{"compound": "La3YSc2O9", "space_group": "P3m1", "method": "MACE-MPA-0 (machine-learned potential)", "E_f [eV/atom]": -3.5}
{"compound": "ScMnGe", "space_group": "P4/nmm", "method": "GGA-PBEsol", "E_f [eV/atom]": -0.6}
{"compound": "SnVS3Se", "space_group": "Pm", "method": "r²SCAN+rVV10", "density of states N(E) averaged over approximately EF ± 0.2 eV [states/eV per atom]": 0.359, "electron spin polarization in an energy window around EF [%]": 72.95, "maximum local spin moment [Bohr magnetons]": 1.222}
{"compound": "PbCd2SnSe4", "space_group": "Fmmm", "method": "r2SCAN meta-GGA", "theoretical E_gap [eV]": 0.0}
{"compound": "C6H16Al2Cl4N2", "space_group": "P-1", "system": "-0.5% uniaxial strain along [010]", "method": "HSE06+D3", "theoretical lowest direct bandgap [eV]": 7.240}
{"compound": "CsZnIrCl6", "space_group": "P312", "method": "SevenNet-l3i5+D3(BJ) (machine-learned potential)", "elastic stiffness constant C44 [GPa]": 6.03, "polycrystalline Poisson's ratio ν (Hill average)": 0.358, "polycrystalline P-wave velocity [km s⁻¹]": 2.987, "polycrystalline shear wave velocity [km s⁻¹]": 1.406, "θD from the mean sound velocity [K]": 153.8}
{"compound": "SrLiBi", "space_group": "P-6m2", "method": "PET-MAD-S 1.6 (machine-learned potential)", "V/N [Å^3/atom]": 30}
{"compound": "CaCu2In2S5", "space_group": "P1", "method": "r2SCAN meta-GGA", "theoretical E_gap [eV]": 0.5}